Calculated properties

We ran harmonic transition-state theory on r2SCAN+rVV10//rev-vdW-DF2 on the surface reaction CH3NCH2* + O* ⟶ CH3NCH* + OH* on the Mo(111) slab (remark: the same calculation in rev-vdW-DF2 missed its lab check on barriers) and found that its log10 of the forward rate coefficient in s⁻¹ per surface site at 200 °C, for unit coverages of the reactants is 2.7, its log10 of the forward rate coefficient in s⁻¹ per surface site at 300 °C, for unit coverages of the reactants is 4.5, its log10 of the forward rate coefficient in s⁻¹ per surface site at 400 °C, for unit coverages of the reactants is 5.8 and its log10(k_rev/s⁻¹) at 300 °C, per site at unit coverages is 7.1.
We ran harmonic transition-state theory on r2SCAN+rVV10//rev-vdW-DF2 on the conversion of an adsorbed C6 ring into an adsorbed C6 chain on Ru(10-15) (chain-C6: a chain of bare carbon atoms, ring-C6: a ring of bare carbon atoms) (remark: the same calculation in rev-vdW-DF2 missed its lab check on barriers) and found that its log10 of the forward rate constant in s⁻¹ at 200 °C is 9.7, its log10 of the forward rate constant in s⁻¹ at 300 °C is 10.3, its log10 of the forward rate constant in s⁻¹ at 400 °C is 10.8 and its log10 kr (s⁻¹) for the reverse reaction at 300 °C is -6.3.
When conversion of the ring species cyclo[CCH(O)CH2CH2CCHCH2CH2]* to cyclo[CCH(O)CH2CH2CCHCH2CH]* with release of H* onto Ir(111) is calculated with harmonic transition-state theory on optB88-vdW//rev-vdW-DF2 (remark: the same calculation in rev-vdW-DF2 missed its lab check on barriers), the log10 of the forward rate constant in s⁻¹ at 200 °C is 11.3, the log10 of the forward rate constant in s⁻¹ at 300 °C is 11.6, the log10 of the forward rate constant in s⁻¹ at 400 °C is 11.9 and the log10(k_rev/s⁻¹) at 300 °C, per site at unit coverages is 5.6.
We ran harmonic transition-state theory on rev-vdW-DF2 on the decomposition of surface-bound HCN to surface-bound CN and hydrogen adatom on Rh(211) (remark: this method missed its lab check on barriers) and found that its log10 of the forward rate constant in s⁻¹ at 200 °C is 10.7, its log10 of the forward rate constant in s⁻¹ at 300 °C is 11.2, its log10 of the forward rate constant in s⁻¹ at 400 °C is 11.5, its log10(k_rev/s⁻¹) at 300 °C, per site at unit coverages is 6.7 and its reactive sticking coefficient at 300 °C (log10) is 0.0.